ZrSiO4 (space group I41/amd), Y on Si's site, with the pure elements as reservoirs by rev-vdW-DF2 with HSE06 band edges (remark: not converged with the cell's size; not checked against measurements) -> formation energy with the Fermi level at midgap 2.72 eV, ground-state defect charge for EF − EV = Eg/2 -1 e
columbium (space group #229), interstitial H atom, lowest-energy site, H coordinated by 4 Nb, relative to gas-phase H2 by PBEsol on rescaled r²SCAN geometries -> solution energy E_sol excluding zero-point energy -0.53 eV, solution energy including r2SCAN zero-point energy -0.43 eV
tetragonal (P42/nmc) ZrO2 with N on 3.12% of the anion sites and H on 3.12% of the anion sites, relaxed lattice, Zr32O60N2H2 simulation cell by r²SCAN+rVV10 (remark: not checked against measurements) -> shortest cell edge in the pseudocubic setting 5.078 Å, second-longest pseudocubic lattice parameter 5.085 Å, long-axis lattice parameter of the pseudocubic cell 5.183 Å
clean Si(100)-p(2×2) buckled-dimer surface after addition of 10.2 Cl atoms per nm², recoil ejection of SiCl3 from the surface, COM kick to SiCl3 along the outward normal, E_recoil = 3.347 eV, 1 Si-Si bond to slab, group's Si at depth 1.03 Å from topmost atom, A_cell = 1.18 nm², T = 0 K, one run by r²SCAN molecular dynamics -> potential energy change at 23.68 fs 0.50 eV, potential energy change at 55.48 fs 1.49 eV, potential energy change at 91.25 fs 2.32 eV, potential energy change at 158.82 fs 2.80 eV
gas-phase dissociative ionization e⁻ + SnMe3(NEt2) → SnMe3 + NEt2⁺ (rearranged) + 2 e⁻ by B2GP-PLYP-D3(BJ)//ωB97X-D3(BJ) (remark: not checked against measurements) -> thermodynamic threshold (T = 0 K) 7.81 eV
adlayer of tmm on Ru(0001), 1.02 nm² cell, tmm: trimethylenemethane by r²SCAN+rVV10//rev-vdW-DF2 (remark: a forced packing, past saturation; lies above a mixture of thinner and denser layers in rev-vdW-DF2) -> E_form per adsorbate (mean, 4.9 nm⁻², reference states CH4(g), H2(g)) 4.06 eV
B_Ta in TaSi2(10-12) (Si-terminated, site depth 3.3 Å), B does not stay on-site when relaxed by BEEF-vdW on rescaled rev-vdW-DF2 geometries (remark: the same calculation in rev-vdW-DF2 missed its lab check on pure metals; metastable, as the impurity lies lower away from the site) -> energy change on replacing one tantalum atom with boron drawn from gaseous BH3 less 3/2 H2, the removed atom going to solid tantalum 2.95 eV
a 5-atom Ru cluster on Ta(110), lowest form found, unreacted with the surface by PBEsol (remark: the same calculation in r2SCAN+rVV10 missed its lab check) -> energy gain per atom on clustering of isolated adatoms (positive if clustering is favorable) -0.06 eV, adatom detachment energy (one atom, final state an isolated adatom) -0.07 eV, energy per atom relative to the bulk metal 0.09 eV, average binding energy per atom of the supported cluster, free-atom reference (positive = bound) 7.67 eV, energy required to break up into separate 3- and 2-atom clusters on the surface 0.14 eV